Calculated properties

| compound | symmetry | functional | ΔEf [eV atom⁻¹] | experiment |
|---|---|---|---|---|
| Zn4ReN5 | #82 | HSE06 | -0.04 | - |
| Ba3Ta4O12 | #229 | r2SCAN | -3.21 | - |
| ordered CuAlTe1.5S0.5 | #5 | r2SCAN+rVV10 | -0.51 | - |
| LiCu4Mg9BeGa5Te20 | #82 | r2SCAN+rVV10 | -0.65 | - |
| Ti6Ru6OsAl | #148 | r2SCAN | -0.84 | - |
| MgSiO3 | Pbcn | HSE06 | -2.93 | formation enthalpy -3087.9 kJ/mol for Mg2Si2O6 (protoenstatite, 298 K) |
| MnFe2VSb(PO4)6 | #146 | r2SCAN+U | -2.26 | - |
| NaSn2F5 | #133 | r2SCAN | -2.58 | - |